* 4H-silicon carbide, (O_i–P_Si) defect complex, 4H polytype, charge 0, spin 1/2, on the hexagonal site of Si, about Cs symmetry, nucleus: C with 4 Si at 1.88 to 1.90 Å, 3.52 Å from the atom with the most spin, mean of 2 alike: DD-PBE0 on HSE06 geometries (remark: this charge is never the stable one) isotropic ¹³C hyperfine coupling a 20.9 MHz, axial ¹³C hyperfine coupling b (A∥ = a + 2b) 0.27 MHz, net spin on the atom (in its Voronoi cell) 0.005 electrons